Computed values

Compound	System	Functional	Remark	Energy referenced to fluorine adsorbed on the surface [eV]
subsurface F interstitial at the Si-terminated TaSi2(10-12) surface	5 F* per cell, areal density 4.9 nm⁻², weakest-binding one moved to its minimum-energy site in the first 2.15 Å under the surface, other F* staying adsorbed	RPBE on rescaled rev-vdW-DF2 geometries	the same calculation in rev-vdW-DF2 missed its lab check on pure metals; a host atom moved far off its site	3.63